HSE06 hybrid DFT predicts that the (100) surface of Pt3Ni in I4/mmm, no. 139 (film 7.7 angstroms in thickness) (remark: doubtful: the cells may be in different spin or electronic states, so their differences needn't come from the stated change) has a density of states within about 0.2 eV of the Fermi level of 0.448 states/eV per atom, a spin polarisation near the Fermi level of -31.20 % and a largest spin moment on one atom of 1.474 μB.
r2SCAN meta-GGA gives the (100) surface of ZrTaSi in P4/nmm (9.5 Å film) a density of states within about 0.2 eV of the Fermi level of 0.805 states/eV per atom.
HSE06 hybrid DFT gives the (100) surface of B19 TiPd in Pmma, no. 51 (film 11.3 angstroms in thickness) a density of states within about 0.2 eV of the Fermi level of 0.767 states/eV per atom.
r2SCAN meta-GGA gives the (010) surface of IrB in Pnma, no. 62 (film 7.6 angstroms in thickness) a density of states within about 0.2 eV of the Fermi level of 0.205 states/eV per atom.
r2SCAN meta-GGA predicts that the (100) surface of Sc2HfGe2 in P4/mbm, no. 127 (film 3.6 angstroms in thickness) has a density of states within about 0.2 eV of the Fermi level of 1.232 states/eV per atom.
r²SCAN+SOC predicts that the (100) surface of YRhBi2 in P4/nmm, no. 129 (film 11.3 angstroms in thickness) (remark: doubtful) has a density of states within about 0.2 eV of the Fermi level of 0.629 states/eV per atom.
DFT-LDA predicts that a sheet of NiSe2 in P-3m1, no. 164 (3L) has a density of states within about 0.2 eV of the Fermi level of 0.529 states/eV per atom.
r2SCAN meta-GGA predicts that the (010) surface of W3Ag in Immm, no. 71 (film 4.4 angstroms in thickness) (remark: doubtful) has a density of states within about 0.2 eV of the Fermi level of 0.821 states/eV per atom.
HSE06 hybrid DFT predicts that a (100) film of ScZrIn (about 8 Å thick, with Ga for the outermost In) has a density of states within about 0.2 eV of the Fermi level of 0.774 states/eV per atom.
vdW-DF-cx gives the (010) surface of Bi3SbTe2 in C2/c, no. 15 (film 7.0 angstroms in thickness) a density of states within about 0.2 eV of the Fermi level of 0.486 states/eV per atom.
HSE06 hybrid DFT predicts that the (10-10) surface of YZrP2 in R-3m, no. 166 (film 5.5 angstroms in thickness) has a density of states within about 0.2 eV of the Fermi level of 0.594 states/eV per atom.
HSE06 hybrid DFT gives WO2 in Fm-3m, no. 225 a density of states within about 0.2 eV of the Fermi level of 1.307 states/eV per atom and a mean Fermi velocity of 2.413 10⁵ m/s.
optB88-vdW gives the (11-20) surface of BaAg2 in P6/mmm (14.4 Å film) a density of states within about 0.2 eV of the Fermi level of 0.344 states/eV per atom.
r2SCAN meta-GGA predicts that the (100) surface of ZrCuGa in Pnma, no. 62 (film 9.7 angstroms in thickness) has a density of states within about 0.2 eV of the Fermi level of 0.863 states/eV per atom.
HSE06 hybrid DFT predicts that the (11-20) surface of Hf4C3 in R-3m, no. 166 (film 8.2 angstroms in thickness) has a density of states within about 0.2 eV of the Fermi level of 0.300 states/eV per atom.
DFT (PBEsol) predicts that the (11-20) surface of HfTi3As2P2 in P3m1, no. 156 (film 5.3 angstroms in thickness) has a density of states within about 0.2 eV of the Fermi level of 0.522 states/eV per atom.
DFT (PBEsol) predicts that a (10-11) film of V7Co6 (thickness ≈ 8 Å, Fe substituted for the outermost Co) (remark: doubtful: the cells may differ in a second way, such as a distortion that only some of them made, so their differences needn't come from the stated change) has a density of states within about 0.2 eV of the Fermi level of 1.403 states/eV per atom, a spin polarisation near the Fermi level of -4.09 % and a largest spin moment on one atom of 1.873 μB.
DFT (PBEsol) gives a (110) film of Ir4Zn5 (approximately 11 Å thick, {100} in cubic notation) a density of states within about 0.2 eV of the Fermi level of 0.787 states/eV per atom.
HSE06 hybrid DFT predicts that the (101) surface of Ti3Ru2Pt in P4/mmm, no. 123 (film 11.7 angstroms in thickness) has a density of states within about 0.2 eV of the Fermi level of 0.534 states/eV per atom.
r2SCAN meta-GGA gives the (100) surface of Co7Cu in Imm2 (6.1 Å film) a density of states within about 0.2 eV of the Fermi level of 0.776 states/eV per atom, a spin polarisation near the Fermi level of -62.78 % and a largest spin moment on one atom of 2.119 μB.
r2SCAN meta-GGA predicts that the (100) surface of TiRhPtAu in I-4m2, no. 119 (film 11.9 angstroms in thickness) has a density of states within about 0.2 eV of the Fermi level of 0.613 states/eV per atom.
r²SCAN+rVV10 predicts that ZnNbF6 in R-3, no. 148 has a density of states within about 0.2 eV of the Fermi level of 1.454 states/eV per atom.
DFT-LDA gives a (11-20) film of W2Al (t_film ≈ 13 Å, surface ∥ parent {110}_cubic, outermost Al → Pt) a density of states within about 0.2 eV of the Fermi level of 0.741 states/eV per atom.
DFT (PBEsol) predicts that the (001) surface of Ti5Ru6As in Immm, no. 71 (film 19.3 angstroms in thickness) has a density of states within about 0.2 eV of the Fermi level of 0.504 states/eV per atom.
SG4 gives the (0001) surface of Sc2Ni6Si in P-3m1, no. 164 (film 21.2 angstroms in thickness) a density of states within about 0.2 eV of the Fermi level of 0.510 states/eV per atom.
PBEsol+SOC predicts that WCo2Ni in I-4m2, no. 119 has a density of states within about 0.2 eV of the Fermi level of 1.151 states/eV per atom, a largest spin moment on one atom of 0.660 μB and a largest orbital moment on one atom, in size of 0.052 μB.
DFT (PBEsol) predicts that the (100) surface of PdAu4Ag3 in I4/mmm, no. 139 (film 8.1 angstroms in thickness) has a density of states within about 0.2 eV of the Fermi level of 0.314 states/eV per atom.
SG4 gives the (001) surface of In2BiTe in Cmcm, no. 63 (film 12.4 angstroms in thickness) (remark: doubtful) a density of states within about 0.2 eV of the Fermi level of 0.230 states/eV per atom.
r²SCAN+D3(BJ) predicts that a sheet of SbSe2 in P-3m1, no. 164 (3L) has a density of states within about 0.2 eV of the Fermi level of 0.548 states/eV per atom.
DFT (PBEsol) gives the (010) surface of Mn2TiS4 in Cm, no. 8 (film 8.0 angstroms in thickness) (remark: doubtful) a density of states within about 0.2 eV of the Fermi level of 0.655 states/eV per atom, a spin polarisation near the Fermi level of -8.65 % and a largest spin moment on one atom of 3.075 μB.
HSE06 hybrid DFT gives SrAuZnSi2 in I-4m2 a density of states within about 0.2 eV of the Fermi level of 0.197 states/eV per atom.
DFT-LDA gives a (10-10) film of K2AlF6 (with a thickness of about 10 Å, orientation given in the ordered crystal's own axes) a density of states within about 0.2 eV of the Fermi level of 1.448 states/eV per atom.